Computed values

[r2SCAN] MgZnO2 (P4/nmm): interband spacing to the next-higher band at the electron band edge = 2.73 eV, minimum energy spacing between the highest and second-highest valence bands near the band edge = 0.00 eV, hole effective mass in the lightest direction = 0.59 mₑ, energy separation between the VBM and the opposite-spin valence band edge = 0.00 eV, VB1–VB2 splitting at the VBM = 0.05 eV